| Compound | Space group | System | Method | Remark | Electron effective mass m* [mₑ] | observed |
|---|---|---|---|---|---|---|
| Cd2SnO4 | C2/m | - | HISS+SOC | - | 0.25 | Cd2SnO4 (phase not stated): electron mass 0.36 m_e (film, 7e+20 carriers per cm³, 298 K, degenerate n-type, sputtered, from real permittivity, optical Drude analysis) |
| Sn3SiGe4C8 | Fmm2 | - | LDA | - | 0.37 | - |
| GeGaSbSe | No. 156 | two-dimensional crystal, 1 monolayer | HSE12 | - | 0.17 | - |
| Zn2Ca2S3O | No. 25 | - | optB88-vdW+U | - | 0.28 | - |
| CaSr2BN3 | No. 123 | - | GGA-PBEsol | - | 0.29 | - |
| ordered Sn0.5Si0.5O2 | No. 109 | - | GGA-PBEsol | - | 0.28 | - |
| BiSb3Se4Cl4 | No. 8 | - | r2SCAN+D3(BJ) | - | 0.38 | - |
| Pb5S2SeTe2 | No. 44 | - | LDA | doubtful: the gap is so narrow that the bands may be inverted | 0.13 | - |